Relaxed structures from a DFT study of interstitial Cu near the interface of SiO2 on Si3N4

They can include metastable forms and reference structures, such as a clean host or a free molecule. Learned potentials proposed many of the starting structures, and made any amorphous part.

A periodic cell (CuH11N81O75Si97, net moment 1 μB), relaxed in r2SCAN:
265
Lattice="11.3 0 0 0 11.3 0 0.0291 0.0511 25.4063" pbc="T T T"
Cu 11.23 4.649 0.008
O 6.306 10.111 0.122
Si 6.891 8.599 0.235
N 1.804 6.453 0.326
Si 3.231 9.694 0.305
O 10.547 10.573 0.313
O 8.991 5.925 0.353
N 10.728 7.855 0.403
Si 9.587 2.115 0.669
O 5.019 5.883 0.754
N 4.202 8.322 0.789
O 11.074 2.803 0.881
N 1.693 9.233 0.885
Si 1.196 1.898 1.031
Si 6.141 4.759 1.078
N 3.785 11.106 1.085
N 8.328 3.036 1.295
Si 3.49 3.797 1.318
Si 5.52 10.875 1.278
Si 9.99 6.658 1.418
N 6.274 1.005 1.61
O 2.565 2.498 1.62
N 5.099 3.476 1.708
N 9.241 0.772 1.817
N 6.644 7.916 1.803
N 11.196 5.466 1.925
Si 10.632 11.067 1.9
Si 1.56 6.122 1.966
Si 7.772 1.543 2.106
N 0.689 0.82 2.209
N 2.72 4.937 2.316
N 7.137 5.248 2.411
Si 5.045 8.361 2.36
Si 1.33 9.139 2.593
Si 5.514 2.117 2.725
Si 8.048 3.853 2.804
N 10.999 9.706 2.849
N 5.225 9.997 2.78
N 9.162 7.112 2.895
Si 3.776 10.955 2.889
Si 7.401 6.898 2.962
H 10.279 9.013 3.015
N 1.505 7.482 3.078
N 7.075 2.515 3.411
H 3.682 6.775 3.447
Si 10.99 4.582 3.453
N 2.4 10.131 3.518
N 4.327 1.185 3.605
N 0.896 3.398 3.695
N 9.499 3.824 3.734
N 4.417 7.431 3.662
Si 0.72 1.669 3.825
Si 2.421 4.217 3.854
H 9.752 1.908 4.125
N 10.464 1.252 4.411
Si 9.682 6.712 4.542
N 11.183 5.967 4.581
N 6.834 7.383 4.566
N 3.543 3.457 4.838
N 2.458 5.573 4.815
Si 1.407 6.838 4.756
N 1.969 1.111 4.87
Si 3.545 1.815 5.062
N 8.448 5.559 5.083
Si 1.894 10.688 5.106
H 7.43 2.438 5.224
Si 5.244 7.175 5.157
Si 9.028 4.024 5.468
N 0.321 10.407 5.663
Si 10.276 0.309 5.775
N 9.291 7.774 5.843
Si 7.795 6.849 5.917
N 8.091 2.695 5.962
N 4.91 5.647 5.982
Si 3.405 4.792 6.07
N 1.843 7.698 6.199
N 3.07 10.134 6.244
N 8.917 10.68 6.266
H 10.862 5.004 6.407
H 5.541 10.657 6.425
N 5.061 8.26 6.539
N 4.164 1.526 6.643
N 10.153 4.332 6.671
Si 3.353 8.509 6.793
Si 9.3 9.088 6.897
Si 4.278 11.139 6.976
N 10.738 0.868 7.295
N 2.212 5.183 7.397
Si 5.803 5.264 7.413
N 7.02 6.563 7.392
Si 0.361 10.655 7.375
Si 7.467 2.489 7.561
N 6.118 3.566 7.65
Si 1.805 6.795 7.746
N 7.7 9.162 7.741
Si 6.329 8.137 7.847
Si 7.977 10.903 7.751
N 6.803 0.872 7.895
Si 4.559 2.729 7.953
N 10.76 9.306 7.951
N 1.626 0.227 8.15
N 0.536 3.176 8.296
Si 10.222 3.816 8.269
N 3.151 7.696 8.322
Si 0.52 1.512 8.412
N 8.926 2.715 8.516
Si 1.901 4.092 8.659
N 4.21 10.874 8.7
N 4.918 5.558 8.841
N 3.172 3.08 8.911
N 0.564 6.981 8.959
Si 5.645 0.456 9.213
N 8.872 11.176 9.197
Si 0.232 8.633 9.312
Si 4.291 7.022 9.434
Si 2.597 10.989 9.441
N 5.604 8.17 9.455
Si 9.402 1.473 9.602
N 10.18 4.897 9.6
H 5.293 4.998 9.599
N 5.084 1.947 9.651
N 1.689 9.569 9.878
N 11.085 1.268 9.978
H 9.325 4.881 10.136
N 1.658 4.847 10.203
Si 0.212 5.771 10.219
N 6.433 10.707 10.292
Si 3.57 2.312 10.404
N 2.42 0.992 10.692
Si 8.027 11.205 10.676
Si 5.838 9.188 10.822
N 10.889 8.722 10.9
N 8.428 1.603 10.992
N 3.842 6.511 11.031
H 8.774 7.093 11.053
Si 0.658 0.875 11.376
Si 2.899 5.036 11.36
Si 1.164 9.237 11.475
N 3.656 3.496 11.719
Si 9.956 7.581 11.775
N 11.136 6.284 11.857
O 7.012 8.779 11.916
N 4.443 9.21 11.909
N 8.685 10.775 12.234
Si 3.748 7.664 12.308
N 0.932 10.695 12.298
N 2.02 8.035 12.416
Si 9.072 1.185 12.498
N 10.774 1.613 12.605
O 2.216 5.439 12.797
O 5.612 4.769 12.925
Si 1.131 6.635 12.942
Si 7.412 9.966 12.996
N 6.068 11.096 13.046
Si 4.527 3.568 13.244
N 9.61 8.208 13.332
Si 4.588 10.278 13.315
H 10.156 9.047 13.508
O 3.246 11.165 13.549
O 5.41 2.281 13.612
O 8.041 1.649 13.696
N 4.653 7.083 13.749
Si 1.685 10.772 13.816
Si 6.009 5.995 13.902
O 7.46 6.784 13.896
Si 6.5 1.174 13.969
Si 0.108 1.911 14.136
O 1.203 3.092 14.178
O 0.815 6.896 14.527
Si 8.409 7.981 14.522
O 3.607 3.783 14.62
O 0.894 0.585 14.652
O 1.51 9.45 14.702
N 7.554 9.472 14.65
N 4.829 9.577 14.906
O 10.265 2.235 15.217
Si 4.507 7.945 15.24
O 6.196 5.194 15.318
Si 2.253 3.313 15.403
O 6.378 0.56 15.489
Si 1.521 8.033 15.458
Si 6.273 10.217 15.63
O 3.042 7.639 15.836
O 9.109 7.801 15.971
O 2.44 1.896 16.237
O 5.623 7.433 16.336
O 1.514 4.371 16.452
Si 6.326 6.004 16.705
Si 10.247 2.017 16.808
O 10.491 5.807 16.828
O 0.809 8.246 16.89
O 8.763 1.544 17.175
Si 9.296 6.815 17.231
O 6.172 9.978 17.249
O 0.094 0.99 17.275
O 7.817 6.129 17.343
Si 1.701 0.916 17.351
Si 0.202 4.681 17.394
O 1.977 10.592 17.469
O 10.569 3.384 17.579
O 5.469 5.158 17.747
Si 1.217 9.276 18.083
O 4.697 2.798 18.343
Si 7.98 1.804 18.55
O 7.286 3.27 18.576
Si 5.848 10.779 18.621
O 6.844 0.716 18.742
O 2.272 1.585 18.723
Si 5.806 3.923 18.711
O 9.672 7.53 18.658
O 11.097 9.74 18.724
O 4.389 0.166 18.761
O 0.6 5.128 18.89
Si 3.84 1.653 19.105
O 2.082 8.422 19.193
Si 9.99 8.872 19.527
O 9.05 1.538 19.732
O 8.577 9.614 19.77
O 6.044 9.846 19.945
O 5.724 4.609 20.171
O 3.832 6.574 20.177
Si 0.743 4.986 20.484
Si 2.504 7.484 20.461
O 3.942 2.135 20.649
O 1.826 3.808 20.729
O 1.324 6.445 20.94
Si 7.386 9.851 20.856
O 10.622 8.765 21.036
Si 4.833 5.627 21.052
Si 8.967 1.006 21.254
O 10.663 4.554 21.296
Si 3.147 3.261 21.481
O 7.675 11.331 21.516
O 10.251 0.091 21.616
O 2.892 8.456 21.712
O 5.792 6.55 21.944
O 3.971 4.577 21.955
O 7.312 8.7 22.002
O 8.954 2.426 22.067
Si 10.849 9.975 22.122
O 1.128 10.272 22.369
Si 10.069 3.543 22.45
O 2.708 2.477 22.806
Si 6.83 7.387 22.845
O 11.308 2.644 22.963
Si 2.195 9.202 22.953
O 8.092 6.419 23.226
O 10.133 9.466 23.478
Si 1.428 2.854 23.663
O 9.455 4.345 23.758
O 1.397 4.571 23.83
O 1.279 8.135 23.777
O 3.696 6.522 23.98
O 3.227 9.809 24.057
Si 8.33 5.348 24.427
N 6.148 7.753 24.373
Si 2.583 5.484 24.581
H 9.483 1.732 24.687
O 1.516 1.773 24.864
O 6.947 4.707 25.006
Si 4.737 7.141 25.111
Si 9.976 9.27 25.068
O 3.377 4.203 25.162
O 8.462 8.88 25.345
Si 1.087 7.984 25.371

A periodic cell (CuH11N81O75Si97, charge +3, net moment 2 μB), relaxed in r2SCAN:
265
Lattice="11.3 0 0 0 11.3 0 0.0291 0.0511 25.4063" pbc="T T T"
O 8.432 8.868 0.016
O 6.278 10.134 0.12
Cu 0.185 4.78 0.15
Si 6.881 8.632 0.241
N 1.657 6.35 0.267
Si 3.22 9.713 0.281
O 10.547 10.609 0.292
O 9.058 5.879 0.363
N 10.707 7.888 0.415
Si 9.597 2.196 0.632
O 11.102 2.933 0.832
O 5.007 5.912 0.774
N 4.172 8.335 0.813
N 1.684 9.218 0.857
Si 1.199 1.932 1.001
Si 6.148 4.799 1.071
N 3.761 11.135 1.074
N 8.324 3.088 1.272
Si 3.519 3.823 1.278
Si 5.499 10.913 1.264
Si 9.956 6.713 1.426
N 6.265 1.037 1.604
O 2.565 2.543 1.582
N 5.109 3.514 1.72
N 9.26 0.852 1.79
N 6.625 7.963 1.829
Si 10.619 11.114 1.862
N 11.198 5.519 1.957
Si 1.589 6.173 1.979
Si 7.772 1.585 2.065
N 0.664 0.887 2.191
N 2.729 4.955 2.291
N 7.134 5.283 2.42
Si 5.028 8.414 2.372
Si 1.306 9.196 2.554
Si 5.523 2.15 2.72
Si 8.046 3.883 2.784
N 10.984 9.764 2.831
N 5.202 10.053 2.786
N 9.143 7.13 2.918
Si 3.756 11.014 2.873
Si 7.38 6.928 2.959
H 10.261 9.07 2.987
N 1.486 7.543 3.058
N 7.088 2.542 3.396
Si 10.983 4.601 3.466
H 3.663 6.844 3.47
N 2.376 10.181 3.49
N 4.298 1.268 3.612
N 0.893 3.422 3.685
N 9.495 3.848 3.724
N 4.414 7.478 3.69
Si 0.707 1.689 3.819
Si 2.405 4.234 3.825
H 9.707 1.828 4.059
N 10.461 1.269 4.422
N 11.174 5.997 4.58
Si 9.663 6.724 4.555
N 6.836 7.345 4.6
N 2.43 5.662 4.702
Si 1.363 6.916 4.723
N 1.955 1.137 4.883
N 3.436 3.516 4.976
Si 3.527 1.85 5.101
Si 1.888 10.708 5.086
H 7.405 2.446 5.21
N 8.472 5.546 5.154
Si 5.243 7.18 5.166
Si 9.037 3.985 5.452
N 0.323 10.392 5.652
Si 10.277 0.296 5.764
N 9.281 7.772 5.862
N 8.063 2.692 5.958
Si 3.303 4.975 5.957
N 4.863 5.654 6.025
Si 7.8 6.838 5.958
N 1.848 7.692 6.203
N 3.078 10.137 6.215
N 8.917 10.675 6.272
H 10.92 4.93 6.359
H 5.554 10.64 6.413
N 10.218 4.251 6.629
N 5.055 8.243 6.569
N 4.181 1.521 6.67
Si 3.34 8.528 6.796
Si 9.302 9.085 6.909
Si 4.288 11.121 6.967
N 10.753 0.859 7.277
N 2.259 5.161 7.353
N 7.002 6.541 7.417
Si 0.366 10.635 7.363
Si 5.788 5.256 7.452
Si 7.461 2.477 7.555
N 6.057 3.533 7.64
Si 1.808 6.786 7.743
N 7.701 9.152 7.747
Si 7.98 10.894 7.755
N 6.795 0.86 7.915
Si 6.345 8.123 7.901
N 10.762 9.293 7.949
N 1.633 0.198 8.141
Si 4.667 2.538 8.091
N 0.569 3.16 8.282
Si 10.234 3.799 8.259
N 3.159 7.688 8.323
Si 0.527 1.482 8.407
N 8.92 2.715 8.502
Si 1.958 4.069 8.642
N 4.216 10.83 8.688
N 3.255 3.079 8.872
N 4.883 5.539 8.851
N 0.567 6.949 8.929
Si 5.66 0.359 9.247
N 8.88 11.177 9.192
Si 0.232 8.605 9.308
Si 2.599 10.967 9.44
Si 4.295 7.011 9.47
N 5.613 8.141 9.482
Si 9.391 1.48 9.613
N 10.199 4.876 9.58
H 5.226 4.964 9.615
N 5.09 1.852 9.702
N 1.702 9.531 9.861
N 11.085 1.272 9.962
H 9.353 4.851 10.132
N 1.699 4.835 10.161
Si 0.233 5.745 10.214
N 6.474 10.635 10.289
Si 3.567 2.298 10.43
N 2.407 0.994 10.66
Si 8.05 11.176 10.699
N 10.904 8.688 10.893
Si 5.863 9.14 10.874
N 8.426 1.583 10.995
N 3.848 6.495 11.046
H 8.784 7.067 11.037
Si 0.642 0.866 11.393
Si 2.916 5.018 11.37
Si 1.179 9.205 11.48
N 3.671 3.48 11.709
N 11.153 6.264 11.835
Si 9.951 7.553 11.784
O 7.046 8.744 11.94
N 4.456 9.185 11.916
N 8.709 10.757 12.242
Si 3.763 7.644 12.34
N 0.957 10.679 12.271
N 2.028 8.003 12.399
Si 9.079 1.175 12.514
N 10.784 1.606 12.595
O 2.207 5.403 12.786
O 5.603 4.756 12.934
Si 1.137 6.61 12.951
Si 7.438 9.941 13.024
N 6.091 11.072 13.032
Si 4.537 3.547 13.267
N 9.607 8.172 13.334
Si 4.608 10.264 13.329
O 3.259 11.15 13.52
O 5.415 2.248 13.583
H 10.203 8.964 13.56
O 8.046 1.639 13.693
N 4.649 7.065 13.764
Si 1.702 10.757 13.815
Si 6.007 5.969 13.933
O 7.454 6.76 13.911
Si 6.507 1.152 13.972
Si 0.114 1.902 14.144
O 1.212 3.076 14.173
O 0.822 6.884 14.522
Si 8.411 7.947 14.545
O 0.892 0.561 14.628
O 3.607 3.756 14.617
O 1.529 9.42 14.667
N 7.564 9.449 14.667
N 4.842 9.56 14.908
O 10.259 2.212 15.206
O 6.175 5.169 15.344
Si 4.51 7.93 15.263
Si 2.253 3.292 15.415
O 6.383 0.538 15.483
Si 1.523 8.022 15.468
Si 6.282 10.199 15.655
O 3.041 7.628 15.847
O 9.131 7.785 15.976
O 2.43 1.871 16.232
O 5.639 7.423 16.336
O 1.526 4.362 16.447
Si 6.333 5.99 16.729
Si 10.238 2.007 16.807
O 10.513 5.803 16.833
O 0.794 8.254 16.88
O 8.746 1.558 17.169
Si 9.31 6.798 17.242
O 0.082 0.972 17.262
O 7.833 6.111 17.334
O 6.16 9.967 17.262
Si 1.688 0.906 17.364
Si 0.214 4.668 17.395
O 1.973 10.584 17.473
O 10.58 3.374 17.567
O 5.475 5.18 17.794
Si 1.205 9.273 18.085
O 4.681 2.806 18.336
Si 7.966 1.806 18.55
O 7.272 3.271 18.6
Si 5.832 10.781 18.63
O 6.837 0.711 18.738
O 2.257 1.591 18.727
Si 5.792 3.92 18.735
O 9.674 7.517 18.668
O 11.088 9.736 18.729
O 4.375 0.171 18.761
O 0.62 5.108 18.892
Si 3.829 1.66 19.099
O 2.071 8.403 19.184
Si 9.979 8.866 19.528
O 9.042 1.535 19.727
O 8.566 9.603 19.778
O 6.024 9.843 19.951
O 5.682 4.574 20.213
O 3.833 6.572 20.204
Si 0.734 4.983 20.485
Si 2.495 7.477 20.453
O 3.94 2.149 20.646
O 1.799 3.796 20.776
Si 7.369 9.853 20.852
O 1.321 6.437 20.953
O 10.616 8.769 21.042
Si 4.818 5.617 21.081
Si 8.94 1.007 21.245
O 10.648 4.56 21.299
Si 3.145 3.259 21.483
O 7.656 11.328 21.518
O 10.229 0.104 21.635
O 2.877 8.466 21.7
O 3.928 4.592 22.009
O 5.785 6.517 22
O 7.29 8.705 22.011
O 8.917 2.43 22.065
Si 10.826 9.985 22.111
Si 10.037 3.541 22.425
O 1.102 10.288 22.398
O 2.715 2.451 22.812
Si 6.83 7.395 22.847
O 11.271 2.622 22.946
Si 2.183 9.214 22.928
O 8.114 6.463 23.261
O 10.108 9.46 23.475
Si 1.398 2.772 23.612
O 9.451 4.336 23.758
O 1.278 8.123 23.759
O 1.371 4.502 23.896
O 3.673 6.578 24.01
O 3.219 9.807 24.048
Si 8.351 5.356 24.416
N 6.153 7.771 24.393
Si 2.619 5.457 24.51
H 9.524 1.78 24.663
O 1.473 1.727 24.85
O 6.952 4.759 25.016
O 3.443 4.221 25.123
Si 4.745 7.173 25.125
Si 9.957 9.307 25.055
Si 1.047 7.99 25.332

A periodic cell (CuH11N81O75Si97, charge +1), relaxed in r2SCAN:
265
Lattice="11.3 0 0 0 11.3 0 0.0291 0.0511 25.4063" pbc="T T T"
O 6.305 10.143 0.131
N 1.799 6.472 0.338
Si 6.875 8.629 0.255
Si 3.218 9.736 0.311
O 10.507 10.606 0.319
O 9.027 5.912 0.354
N 10.722 7.867 0.422
Si 9.639 2.264 0.687
O 4.998 5.923 0.788
N 4.193 8.37 0.812
O 11.093 2.958 0.931
N 1.676 9.272 0.869
Si 1.159 2.021 1.059
Si 6.134 4.805 1.083
N 3.781 11.152 1.081
N 8.305 3.117 1.274
Si 3.487 3.83 1.319
Si 5.514 10.921 1.278
Si 10.024 6.622 1.429
N 6.272 1.049 1.604
O 2.571 2.536 1.657
N 5.1 3.518 1.71
N 9.266 0.882 1.815
N 6.638 7.97 1.83
Si 10.625 11.142 1.895
N 11.214 5.507 2
Si 1.538 6.133 1.966
Si 7.777 1.609 2.065
N 0.684 0.888 2.216
N 2.726 4.961 2.331
N 7.126 5.293 2.417
Si 5.038 8.423 2.383
Si 1.31 9.194 2.577
Si 5.524 2.163 2.723
Si 8.048 3.902 2.803
N 10.985 9.773 2.843
N 5.214 10.064 2.794
N 9.159 7.116 2.901
Si 3.762 11.027 2.886
Si 7.402 6.931 2.964
H 10.268 9.068 2.98
N 1.482 7.543 3.072
N 7.083 2.557 3.402
Si 10.99 4.614 3.46
H 3.626 6.895 3.475
N 2.391 10.185 3.506
N 4.313 1.272 3.629
N 0.89 3.424 3.737
N 9.501 3.843 3.735
N 4.413 7.488 3.689
Si 0.715 1.694 3.839
Si 2.396 4.241 3.852
H 9.731 1.868 4.104
N 10.467 1.268 4.441
Si 9.667 6.718 4.547
N 11.171 5.993 4.639
N 6.831 7.381 4.585
N 2.429 5.669 4.731
Si 1.352 6.918 4.731
N 1.967 1.136 4.905
N 3.445 3.522 4.993
Si 3.532 1.86 5.115
N 8.441 5.55 5.106
Si 1.9 10.709 5.103
H 7.413 2.452 5.216
Si 5.247 7.206 5.168
Si 9.033 4.015 5.462
N 0.332 10.397 5.667
Si 10.284 0.298 5.781
Si 7.792 6.838 5.931
N 9.274 7.77 5.857
N 8.07 2.701 5.964
Si 3.315 4.985 5.968
N 4.876 5.66 6.025
N 1.855 7.695 6.217
N 3.082 10.135 6.235
N 8.922 10.671 6.277
H 10.858 4.994 6.381
H 5.562 10.67 6.41
N 5.07 8.27 6.563
N 4.183 1.527 6.688
N 10.175 4.298 6.659
Si 3.359 8.517 6.806
Si 9.3 9.076 6.907
Si 4.293 11.122 6.971
N 10.746 0.846 7.308
N 2.282 5.161 7.376
Si 5.799 5.262 7.443
N 7.011 6.544 7.406
Si 0.366 10.63 7.378
Si 7.474 2.478 7.559
N 6.069 3.534 7.654
Si 1.827 6.785 7.75
N 7.703 9.152 7.757
Si 7.987 10.889 7.757
N 6.802 0.86 7.924
Si 6.335 8.127 7.868
N 10.767 9.279 7.956
Si 4.68 2.542 8.098
N 1.639 0.197 8.152
N 0.591 3.15 8.273
Si 10.257 3.787 8.253
N 3.168 7.681 8.332
Si 0.537 1.485 8.414
N 8.933 2.704 8.512
Si 1.961 4.054 8.639
N 4.225 10.832 8.698
N 3.27 3.078 8.89
N 4.905 5.534 8.859
N 0.583 6.942 8.951
Si 5.67 0.361 9.246
N 8.886 11.162 9.197
Si 0.241 8.598 9.311
Si 2.603 10.955 9.443
Si 4.298 7.007 9.454
N 5.619 8.137 9.476
Si 9.408 1.461 9.605
N 10.221 4.847 9.6
H 5.275 4.973 9.619
N 5.104 1.851 9.719
N 1.698 9.536 9.882
N 11.094 1.265 9.978
H 9.368 4.824 10.14
N 1.709 4.82 10.175
Si 0.245 5.729 10.216
N 6.473 10.639 10.309
Si 3.573 2.287 10.428
N 2.421 0.981 10.68
Si 8.059 11.17 10.687
N 10.899 8.68 10.9
Si 5.866 9.132 10.855
N 8.438 1.573 10.998
N 3.857 6.492 11.047
H 8.79 7.041 11.054
Si 0.655 0.857 11.382
Si 2.923 5.015 11.365
Si 1.17 9.207 11.479
N 3.674 3.471 11.723
Si 9.97 7.534 11.777
N 11.164 6.244 11.852
O 7.037 8.733 11.946
N 4.462 9.177 11.922
N 8.709 10.746 12.245
Si 3.756 7.64 12.329
N 0.942 10.672 12.291
N 2.028 8.011 12.425
Si 9.084 1.162 12.507
N 10.785 1.595 12.607
O 2.228 5.407 12.797
O 5.615 4.744 12.936
Si 1.145 6.605 12.953
Si 7.436 9.936 13.012
N 6.087 11.063 13.051
Si 4.541 3.537 13.26
N 9.621 8.157 13.336
Si 4.604 10.249 13.325
H 10.18 8.985 13.523
O 3.253 11.127 13.547
O 5.425 2.247 13.607
O 8.056 1.622 13.705
N 4.648 7.053 13.77
Si 1.689 10.743 13.818
Si 6.006 5.965 13.922
O 7.459 6.749 13.917
Si 6.516 1.143 13.976
Si 0.125 1.893 14.137
O 1.23 3.064 14.172
O 0.829 6.869 14.539
Si 8.418 7.942 14.53
O 0.901 0.561 14.647
O 3.623 3.744 14.632
O 1.498 9.426 14.709
N 7.575 9.441 14.663
N 4.843 9.549 14.913
O 10.291 2.233 15.22
O 6.181 5.159 15.336
Si 4.508 7.921 15.258
Si 2.265 3.278 15.412
O 6.391 0.529 15.494
Si 1.518 8.015 15.476
Si 6.287 10.186 15.634
O 3.04 7.634 15.86
O 9.122 7.761 15.979
O 2.435 1.859 16.248
O 5.624 7.404 16.351
O 1.527 4.34 16.455
Si 6.317 5.971 16.72
Si 10.258 1.99 16.807
O 10.494 5.757 16.832
O 0.802 8.231 16.913
O 8.761 1.534 17.141
Si 9.295 6.758 17.224
O 0.085 0.936 17.271
O 7.816 6.088 17.345
O 6.173 9.945 17.251
Si 1.694 0.885 17.367
Si 0.221 4.644 17.404
O 1.973 10.56 17.504
O 10.603 3.338 17.605
O 5.463 5.139 17.774
Si 1.248 9.232 18.118
O 4.688 2.783 18.367
Si 7.979 1.779 18.52
O 7.287 3.243 18.565
Si 5.835 10.766 18.605
O 4.38 0.152 18.749
O 6.847 0.69 18.722
O 2.259 1.565 18.735
Si 5.809 3.897 18.727
O 9.667 7.474 18.666
O 11.147 9.663 18.85
O 0.62 5.12 18.891
Si 3.828 1.635 19.12
O 2.144 8.38 19.199
Si 9.971 8.803 19.534
O 9.064 1.489 19.684
O 8.578 9.56 19.796
O 6.033 9.834 19.933
O 5.765 4.576 20.193
O 3.869 6.53 20.22
Si 0.768 4.971 20.486
Si 2.549 7.45 20.48
O 3.934 2.092 20.668
O 1.851 3.8 20.726
Si 7.362 9.855 20.848
O 1.332 6.443 20.941
Si 4.86 5.566 21.088
O 10.538 8.637 21.126
Si 8.978 0.989 21.212
O 10.664 4.583 21.29
Si 3.145 3.218 21.511
O 7.681 11.324 21.495
O 10.251 11.334 21.559
O 2.924 8.43 21.729
O 8.983 2.4 22.012
O 4.003 4.517 21.981
O 5.831 6.482 21.992
O 7.265 8.712 22.013
Si 10.86 9.975 22.147
Cu 9.616 7.307 22.227
O 1.141 10.226 22.31
Si 10.062 3.542 22.436
O 2.665 2.437 22.815
Si 6.773 7.418 22.882
O 11.298 2.673 22.969
Si 2.213 9.182 22.957
O 8.163 6.54 23.253
O 10.145 9.459 23.499
O 9.335 4.353 23.648
Si 1.414 2.926 23.679
O 1.447 4.612 23.736
O 1.261 8.144 23.777
O 3.676 6.549 23.997
O 3.222 9.82 24.057
N 6.122 7.764 24.404
Si 8.354 5.35 24.456
Si 2.538 5.499 24.572
H 9.545 1.843 24.716
O 1.488 1.864 24.9
O 6.92 4.805 24.986
Si 4.692 7.164 25.143
Si 9.967 9.28 25.116
O 3.357 4.235 25.172
O 8.442 8.879 25.31
Si 1.082 7.992 25.382
